ωB97M-V//r2SCAN+rVV10 gives the reaction O-H* + Ru(tmm)(CO)3 → O-Ru(CO)3(tmm·H)* (Ru(tmm)(CO)3 = tricarbonyl(trimethylenemethane)ruthenium) at a full inhibitor layer of butanoic acid (bound by nPrCOOH + OH* → C4H7O2* + H2O; 0.7 per nm²) on methylated a-SiO₂ (SiOCH model) with 2.8 Si-CH₃ and 1.4 OH per nm² (A = 1.45 nm² per cell) (remark: not checked against measurements; one patch of a glass that a learned potential made; the slab may have a lower form) an E_TS − E(separated reactants) of 2.15 eV, an energy barrier with respect to the adsorbed state of 2.75 eV, an inhibitor-induced shift in transition-state energy (inhibited minus uninhibited surface, each at its best site) of 1.52 eV and a ΔE, separated reactants → adsorbed products of 0.96 eV.
rev-vdW-DF2//r2SCAN+rVV10 gives the reaction [C2H3O2]* + WCl5 → Cl* + [C2H3O2]WCl4 at a full inhibitor layer of acetic acid (bound by AcOH + NH2* → C2H3O2* + NH3; 4.3 per nm²) on NH₂/NH-terminated amorphous Si₃N₄ (4.3 NH₂/nm², 4.3 NH/nm²) (A = 1.16 nm² per cell) (remark: not checked against measurements; its edge-sharing tetrahedra may be unusually reactive; one patch of a glass that a learned potential made; the slab has a lower form) an E_TS − E(separated reactants) of 0.32 eV, an energy barrier with respect to the adsorbed state of 1.22 eV and an overall reaction energy, separated reactants to separated products of -0.14 eV.